Simulation summary

Compound & Case & Functional & Magnetic moment within the SiBr3(SiH)'s atomic spheres (at 453.15 fs) [μB] & Magnetic moment within the SiBr3(SiH)'s atomic spheres (at 614.63 fs) [μB] \\
\hline
initially clean Si(100)-p(2×2) (asymmetric dimers) with 6.8 HBr/nm² added & recoil ejection of SiBr3(SiH) from the surface, recoil: 7.341 eV to whole SiBr$_{3}$(SiH), direction: outward normal, Si-Si bonds to surface: 2, depth of group's Si below highest atom: 3.10 Å, cell: 1.18 nm², temperature: 0 K, one trajectory & r²SCAN molecular dynamics & 0.00 & 0.00 \\